Simulation summary

With DFT (r2SCAN), we obtain for a Sn dopant on an In site (SnIn) in LuPdIn (P-62m, #189) (16.7% Sn) an average DOS within approximately ±0.4 eV of the Fermi level of 0.481 states/eV per atom.
With LDA+U, we obtain for HfZrTi$_{6}$O$_{16}$ (Pmmm, #47) an atomic volume of 11 Å³ per atom.
With PET-OMat-S (machine-learned potential), we obtain for the (001) surface of Cu5Zn2 (C2/m) (17.5 Å film) a surface formation energy of 1.5 J m⁻².
With DFT-PBEsol, we obtain for the (010) surface of ZrTiNbN3 (Imm2) (4.4 Å film) (remark: doubtful: it includes the strain energy of another functional's geometry) a surface formation energy of 1.7 J m⁻².
Calculations on a Mn(001) slab (Fm-3m, #225) (3.5 Å film) with DFT (LDA) (remark: doubtful) yield an electron work function of 4.7 eV. In the lab, Mn (bcc) shows a work function of 4.1 eV.
With B3LYP, we obtain for a neutral Ga-on-Al antisite defect (GaAl) (site 3 of 3) in ordered Ga$_{0.5}$Al$_{0.5}$Sb (P3m1, #156) (36-atom cell) a theoretical largest gap near E$_{F}$ of 1.372 eV and a theoretical energy gap between occupied and unoccupied states of 1.372 eV.
Calculations on a neutral vanadium vacancy (Vac$_{\mathrm{V}}$) in rock salt VC (Fm-3m, #225) (32-atom cell, V-rich) with rev-vdW-DF2 (remark: doubtful: it includes the strain energy of another functional's geometry) yield a formation enthalpy of 4.7 eV.
With hybrid DFT (HSE06), we obtain for a GeSe$_{2}$(110) slab (I-42d, #122) (8.5 Å film) a theoretical direct gap E$_{g}$,dir of 2.441 eV. Experiment gives bulk GeSe2 (P21/c) a band gap of 2.5 eV (crystalline).
Calculations on the (010) surface of Zn2SSe (Pmc21) (20.5 Å film) with PBE0@PBE yield an ionization energy of 6.8 eV.
With DFT-PBE, we obtain for a Hf dopant on a Nb site (HfNb) in NbWSi$_{4}$ (C2/m, #12) (under -3% of biaxial strain in the (001) plane ({101} on the underlying tetragonal axes), 16.7% Hf) an average DOS within approximately ±0.4 eV of the Fermi level of 0.249 states/eV per atom.
With HSE06@PBE, we obtain for a GaAl$_{2}$AsSb$_{2}$(11-20) slab (P3m1, #156) (4.3 Å film) a theoretical electronic band gap of 2.1 eV.
Calculations on the (11-20) surface of InAl2P3 (P3m1) (5.9 Å film) with DFT-PBE yield a theoretical direct gap E$_{g}$,dir of 0.600 eV.
With DFT-PBEsol, we obtain for KLiNb$_{2}$O$_{6}$ (R3, #146) a density of 4.405 g/cm^3, a mean distance to the closest neighbouring atom of 1.979 angstrom, a unit cell dimension a of 5.539 angstrom and a mean interatomic distance between niobium and its 6 nearest neighbouring atoms of 2.001 angstrom.
With DFT (r2SCAN), we obtain for NiAgCu$_{2}$ (P4mm, #99) a unit cell dimension a of 2.745 angstrom, a lattice constant c of 6.714 angstrom, a density of 9.640 g/cm^3, a mean distance to the closest neighbouring atom of 2.499 angstrom and a shortest interatomic contact of 2.425 angstrom.
With WC, we obtain for a Pb dopant on a Cr site (PbCr) in CdCr$_{2}$Se$_{4}$ (I4$_{1}$/amd, #141) (1 in 8) a total spin moment m$_{s}$ of the cell of 20 Bohr magnetons and a maximum local spin moment of 2.829 Bohr magnetons.
Calculations on a B$_{2}$NP(11-20) slab (R3m, #160) (5.8 Å film) with DFT-PBEsol yield a mean distance to the closest neighbouring atom of 1.573 angstrom, a film thickness (nucleus to nucleus) of 5.454 angstrom and a shortest interatomic contact of 1.433 angstrom.
With DFT-PBE, we obtain for a Se dopant on a S site (Se$_{\mathrm{S}}$) in Tl$_{3}$VS$_{4}$ (I-43m, #217) (1 in 16) (remark: doubtful: it includes the strain energy of another functional's geometry) a substitution energy of 0.3 eV.
With DFT (r2SCAN), we obtain for Cd substituting for In (site 3 of 3) in In3Ga3PAs5 (R3) (1 in 12) (remark: doubtful: it includes the strain energy of another functional's geometry) a substitution energy of 0.9 eV.
With WC, we obtain for a 2H-GaSb(10-10) slab (14.9 Å film) an ionization energy of 4.5 eV. In experiments on GaSb (F-43m), the ionisation energy is 4.76 eV.
With RPBE, we obtain for the (10-10) surface of dhcp Pd (P63/mmc) (7.1 Å film) (remark: doubtful: it includes the strain energy of another functional's geometry) a surface formation energy of 1.2 J m⁻². In experiments on Pd (fcc, Fm-3m), the mean surface energy is 2.1 J/m².
Calculations on an ordered In$_{0.75}$Ga$_{0.25}$Sb(010) slab (Cm, #8) (11.6 Å film) with DFT (LDA) (remark: doubtful: it includes the strain energy of another functional's geometry) yield a surface formation energy of 0.5 J m⁻².
With DFT-PBEsol, we obtain for anti-CdI2-type Ta$_{2}$C an average DOS within approximately ±0.2 eV of the Fermi level of 0.232 states/eV per atom and an average v$_{F}$ of 4.435 10⁵ m/s.
With DFT-PBE, we obtain for HfZr$_{3}$CN$_{3}$ (R3m, #160) a unit cell dimension a of 3.261 angstrom and a lattice constant c of 31.98 angstrom.
With MACE-MPA-0 (machine-learned potential), we obtain for a CoCuAl(100) slab (I4mm, #107) (5.7 Å film) a surface formation energy of 2.0 J m⁻².
Calculations on a Na$_{4}$ZnCdS$_{4}$(001) slab (I222, #23) (5.4 Å film) with HSE06@PBE yield a theoretical direct gap E$_{g}$,dir of 3.230 eV.
With PBE+D3(BJ), we obtain for β-Ga$_{2}$Se$_{3}$ (Cc, #9) a theoretical direct gap E$_{g}$,dir of 0.995 eV. Experimentally, it has a band gap of 1.98 eV (β, 300 K, electrical).
With DFT-PBEsol, we obtain for a neutral S vacancy (next to 2 Sn and 1 Ti) in TiSn3S4Te4 (R3m) (24-atom cell) a mean outward displacement of first-shell atoms from the defect site of 0.171 angstrom and a largest displacement of a host atom of 0.624 angstrom.
With DFT (r2SCAN), we obtain for TaHf$_{2}$NbSi$_{4}$ (Pmmm, #47) an atomic volume of 16 Å³ per atom.
Calculations on a MoPt$_{2}$(001) slab (Immm, #71) (16.5 Å film) with PET-OMAD-S (machine-learned potential) yield a surface formation energy of 2.4 J m⁻².
Calculations on an ordered Sn$_{0.5}$Si$_{0.5}$O$_{2}$(110) slab (C222$_{1}$, #20) (10.2 Å film) with DFT (r2SCAN) yield a surface formation energy of 0.6 J m⁻².
With mBJ, we obtain for Y$_{2}$InN$_{3}$ (P-3m1, #164) a theoretical largest gap near E$_{F}$ of 2.176 eV and a theoretical energy gap between occupied and unoccupied states of 2.176 eV.
Calculations on a CoAl$_{3}$(110) slab (P4/mmm, #123) (5.8 Å film) with DFT (LDA) (remark: doubtful: it includes the strain energy of another functional's geometry) yield a surface formation energy of 1.9 J m⁻².